hexagonal InGaO<sub>3</sub> (P6<sub>3</sub>/mmc) by hybrid DFT (HSE06) → electron Fermi-surface complexity factor calculated with the HSE06 hybrid functional 1, HSE06 electron effective mass along the lightest direction 0.24 mₑ, maximum eigenvalue of the electron effective mass tensor at the HSE06 level 0.24 mₑ, smallest HSE06-calculated vertical energy difference between the electron band and the next band near the CB edge 1.89 eV, assured HSE06 conduction-band complexity factor 1, assured HSE06 electron DOS effective mass 0.24 mₑ
sphalerite zinc selenide by hybrid DFT (HSE06) → electron Fermi-surface complexity factor calculated with the HSE06 hybrid functional 0.9, HSE06 electron effective mass along the lightest direction 0.14 mₑ, maximum eigenvalue of the electron effective mass tensor at the HSE06 level 0.14 mₑ, assured HSE06 conduction-band complexity factor 0.9, assured HSE06 electron DOS effective mass 0.14 mₑ, minimum direct CB1–CB2 splitting near the CBM (HSE06, up to 5 eV) 4.36 eV
Ge4Te3Se (P2/c) by hybrid DFT (HSE06) → electron Fermi-surface complexity factor calculated with the HSE06 hybrid functional 8.9, HSE06 electron effective mass along the lightest direction 0.05 mₑ, maximum eigenvalue of the electron effective mass tensor at the HSE06 level 1.11 mₑ, smallest HSE06-calculated vertical energy difference between the electron band and the next band near the CB edge 0.01 eV, assured HSE06 conduction-band complexity factor 6.8, assured HSE06 electron DOS effective mass 0.40 mₑ
CdIn<sub>2</sub>GeN<sub>4</sub> (I-42m) by hybrid DFT (HSE06) → electron Fermi-surface complexity factor calculated with the HSE06 hybrid functional 0.9, HSE06 electron effective mass along the lightest direction 0.11 mₑ, maximum eigenvalue of the electron effective mass tensor at the HSE06 level 0.13 mₑ, smallest HSE06-calculated vertical energy difference between the electron band and the next band near the CB edge 2.85 eV, assured HSE06 conduction-band complexity factor 0.9, assured HSE06 electron DOS effective mass 0.11 mₑ
cubic spinel zinc gallate by hybrid DFT (HSE06) → electron Fermi-surface complexity factor calculated with the HSE06 hybrid functional 1, HSE06 electron effective mass along the lightest direction 0.28 mₑ, maximum eigenvalue of the electron effective mass tensor at the HSE06 level 0.28 mₑ, assured HSE06 conduction-band complexity factor 1, assured HSE06 electron DOS effective mass 0.28 mₑ, minimum direct CB1–CB2 splitting near the CBM (HSE06, up to 5 eV) 3.56 eV
In<sub>5</sub>P<sub>3</sub>S<sub>3</sub> (Cm) by hybrid DFT (HSE06) → electron Fermi-surface complexity factor calculated with the HSE06 hybrid functional 0.9, HSE06 electron effective mass along the lightest direction 0.15 mₑ, maximum eigenvalue of the electron effective mass tensor at the HSE06 level 0.18 mₑ, smallest HSE06-calculated vertical energy difference between the electron band and the next band near the CB edge 0.87 eV, assured HSE06 conduction-band complexity factor 0.9, assured HSE06 electron DOS effective mass 0.16 mₑ
CaIn<sub>2</sub>P<sub>2</sub> (P6<sub>3</sub>/mmc) by hybrid DFT (HSE06) → electron Fermi-surface complexity factor calculated with the HSE06 hybrid functional 2.9, HSE06 electron effective mass along the lightest direction 0.24 mₑ, maximum eigenvalue of the electron effective mass tensor at the HSE06 level 0.32 mₑ, smallest HSE06-calculated vertical energy difference between the electron band and the next band near the CB edge 0.08 eV, assured HSE06 conduction-band complexity factor 2.9, assured HSE06 electron DOS effective mass 0.59 mₑ
ZnGaPS (R3m) by hybrid DFT (HSE06) → electron Fermi-surface complexity factor calculated with the HSE06 hybrid functional 3.2, HSE06 electron effective mass along the lightest direction 0.27 mₑ, maximum eigenvalue of the electron effective mass tensor at the HSE06 level 0.46 mₑ, smallest HSE06-calculated vertical energy difference between the electron band and the next band near the CB edge 0.21 eV, assured HSE06 conduction-band complexity factor 3.2, assured HSE06 electron DOS effective mass 0.81 mₑ
MgIn2GeN4 (I-42m) by hybrid DFT (HSE06) → electron Fermi-surface complexity factor calculated with the HSE06 hybrid functional 1, HSE06 electron effective mass along the lightest direction 0.17 mₑ, maximum eigenvalue of the electron effective mass tensor at the HSE06 level 0.19 mₑ, smallest HSE06-calculated vertical energy difference between the electron band and the next band near the CB edge 2.6 eV, assured HSE06 conduction-band complexity factor 1, assured HSE06 electron DOS effective mass 0.17 mₑ
InAl<sub>3</sub>Sb<sub>4</sub> (P-43m) by hybrid DFT (HSE06) → electron Fermi-surface complexity factor calculated with the HSE06 hybrid functional 1.1, HSE06 electron effective mass along the lightest direction 0.30 mₑ, maximum eigenvalue of the electron effective mass tensor at the HSE06 level 0.30 mₑ, smallest HSE06-calculated vertical energy difference between the electron band and the next band near the CB edge 0.22 eV, assured HSE06 conduction-band complexity factor 0.7, assured HSE06 electron DOS effective mass 0.16 mₑ
α-cristobalite gallium phosphate by hybrid DFT (HSE06) → electron Fermi-surface complexity factor calculated with the HSE06 hybrid functional 1, HSE06 electron effective mass along the lightest direction 0.53 mₑ, maximum eigenvalue of the electron effective mass tensor at the HSE06 level 0.54 mₑ, smallest HSE06-calculated vertical energy difference between the electron band and the next band near the CB edge 2.5 eV, assured HSE06 conduction-band complexity factor 1, assured HSE06 electron DOS effective mass 0.52 mₑ
Cd<sub>2</sub>Ge<sub>2</sub>AsP<sub>3</sub> (C2) by hybrid DFT (HSE06) → electron Fermi-surface complexity factor calculated with the HSE06 hybrid functional 0.9, HSE06 electron effective mass along the lightest direction 0.09 mₑ, maximum eigenvalue of the electron effective mass tensor at the HSE06 level 0.11 mₑ, smallest HSE06-calculated vertical energy difference between the electron band and the next band near the CB edge 0.52 eV, assured HSE06 conduction-band complexity factor 0.9, assured HSE06 electron DOS effective mass 0.09 mₑ
B1 magnesium selenide by hybrid DFT (HSE06) → electron Fermi-surface complexity factor calculated with the HSE06 hybrid functional 3.1, HSE06 electron effective mass along the lightest direction 0.29 mₑ, maximum eigenvalue of the electron effective mass tensor at the HSE06 level 0.29 mₑ, smallest HSE06-calculated vertical energy difference between the electron band and the next band near the CB edge 2.11 eV, assured HSE06 conduction-band complexity factor 3.1, assured HSE06 electron DOS effective mass 0.62 mₑ
MgHgSn<sub>2</sub>P<sub>4</sub> (I-4) by hybrid DFT (HSE06) → electron Fermi-surface complexity factor calculated with the HSE06 hybrid functional 0.9, HSE06 electron effective mass along the lightest direction 0.10 mₑ, maximum eigenvalue of the electron effective mass tensor at the HSE06 level 0.12 mₑ, smallest HSE06-calculated vertical energy difference between the electron band and the next band near the CB edge 0.95 eV, assured HSE06 conduction-band complexity factor 0.9, assured HSE06 electron DOS effective mass 0.10 mₑ
MgZn4Se5 (P3m1) by hybrid DFT (HSE06) → electron Fermi-surface complexity factor calculated with the HSE06 hybrid functional 1, HSE06 electron effective mass along the lightest direction 0.15 mₑ, maximum eigenvalue of the electron effective mass tensor at the HSE06 level 0.16 mₑ, smallest HSE06-calculated vertical energy difference between the electron band and the next band near the CB edge 0.26 eV, assured HSE06 conduction-band complexity factor 1, assured HSE06 electron DOS effective mass 0.15 mₑ